Computed values

At the rev-vdW-DF2 level, PbTiCSe [R3m] shows an orientationally averaged effective hole mass (harmonic average) of 1.337 m₀.
At the revPBE+D3(BJ) level, 2H-AlN ((10-10) plane strained biaxially by -0.5%) shows an orientationally averaged effective hole mass (harmonic average) of 0.684 m₀, an E_strain of 0.646 meV atom⁻¹ and a direction-averaged in-plane stress σ_ip (positive for tension) of -2.047 GPa.
At the RPBE level, rock-salt BaSe shows an orientationally averaged effective hole mass (harmonic average) of 0.495 m₀.
According to DFT-LDA, In2GaAlO6 [Cm] ((001) plane strained biaxially by +2%) (remark: doubtful) has an orientationally averaged effective hole mass (harmonic average) of 1.764 m₀.
According to r²SCAN, Y3Sc4N7 [Cm] has an orientationally averaged effective hole mass (harmonic average) of 0.369 m₀ and an E_rel (reference: C2/m ordering, 48% unlike pairs) of 2.963 meV atom⁻¹.
According to DFT-LDA, Sn5S8Se2 [P-3m1] (P-3m1 atomic arrangement with 20% mixed pairs) has an orientationally averaged effective hole mass (harmonic average) of 0.546 m₀ and a relative energy E_rel (reference: P3m1 ordering) of 0.074 meV atom⁻¹.
At the r²SCAN level, Sc2InAl2N5 [R3m] shows an orientationally averaged effective hole mass (harmonic average) of 0.648 m₀.
At the r2SCAN+D3(BJ) level, Sn2SSe3 [P-3m1] ((0001) plane strained biaxially by -0.5%) shows an orientationally averaged effective hole mass (harmonic average) of 0.549 m₀, an E_strain of 0.578 meV atom⁻¹ and a direction-averaged in-plane stress σ_ip (positive for tension) of -0.702 GPa.
According to RPBE, Li2GaAlO4 [C2/m] (remark: doubtful) has an orientationally averaged effective hole mass (harmonic average) of 1.232 m₀.
At the GLLB-SC level, Li8HfO6 [R-3] shows an orientationally averaged effective hole mass (harmonic average) of 1.591 m₀.
At the GGA-PBEsol level, Ca2PbBr6 [P-3m1] shows an orientationally averaged effective hole mass (harmonic average) of 0.917 m₀.
At the PBE+D3(BJ) level, Pd3P2S8 [P-3m1] (+3% uniaxial deformation along [1-100]) shows an orientationally averaged effective hole mass (harmonic average) of 1.259 m₀, an E_strain of 1.072 meV atom⁻¹ and a stress along the uniaxial loading direction (positive for tension) of 0.557 GPa.
At the GGA-PBEsol level, an ultrathin sheet of InI (in-plane ε_xx = ε_yy = +0.8%) shows an orientationally averaged effective hole mass (harmonic average) of 0.241 m₀, an E_strain of 0.278 meV atom⁻¹ and an avg. in-plane σ_2D (tension > 0) of 0.222 N/m.
At the r2SCAN+rVV10 level, PbCaZr2O6 [Cmmm] shows an orientationally averaged effective hole mass (harmonic average) of 0.523 m₀, a Hill shear modulus of 90.47 GPa, an aggregate Young's modulus Y (VRH) of 229.7 GPa, a VRH Poisson's ratio of 0.269 and a v_L (polycrystal) of 6.681 km s⁻¹.
According to rSCAN, beta-Li3PO4 [Pmn21] (+0.8% uniaxial strain along [001]) has an orientationally averaged effective hole mass (harmonic average) of 3.275 m₀.
According to r²SCAN, SrPbHfTiO6 [Pm] (pressure: 6 GPa) (remark: doubtful) has an orientationally averaged effective hole mass (harmonic average) of 1.604 m₀.